α-cristobalite SiO2(101) with 4.9 single silanols per nm², Si atom (in Cl3Si; bonded to 3 Cl, and to O of the surface) of the adsorbed product of the step O-SiMe3* + SiCl4 → O-SiCl3* + SiMe3Cl (earlier: SiMe3(NMe2) binds at O-H and loses NMe2 as HNMe2), coverage 0.61 per nm² by HSE06 ΔSCF on r2SCAN+rVV10 geometries (remark: its lab check passed, but had no case like this; the product may have lower forms) -> BE(Si 2p3/2) relative to E_vac of the surface prior to adsorption (single-line experimental calibration) 109.66 eV, ΔBE(Si 2p3/2) vs. the substrate peak 0.97 eV